ordered Ta0.75Nb0.25Ru3 (Im-3m, No. 229) by optB88-vdW (remark: doubtful: it includes the strain energy of another functional's geometry) => E_form -0.19 eV per atom
In8N2As4BiSb (Cm, No. 8) by r2SCAN meta-GGA => E_form -0.03 eV per atom
Li2TeF6 (P-31m, No. 162) by PET-MAD-S 1.6 (machine-learned potential) => E_form -2.62 eV per atom
SrIrCoSi2 (I-4m2, No. 119) by DFT (PBEsol) => E_form -0.73 eV per atom
BaZnIn (C2/m, No. 12) by r2SCAN meta-GGA (remark: doubtful: it includes the strain energy of another functional's geometry) => E_form -0.40 eV per atom
V2NbTa2C5 (I4/mmm, No. 139) by r2SCAN meta-GGA => E_form -0.63 eV per atom
Mg4Rh2Ag3 (P-3m1, No. 164) by optB86b-vdW (remark: doubtful: it includes the strain energy of another functional's geometry) => E_form -0.30 eV per atom
Ti3RhCo2Ir6 (P2/m, No. 10) by HSE06 hybrid DFT => E_form -0.63 eV per atom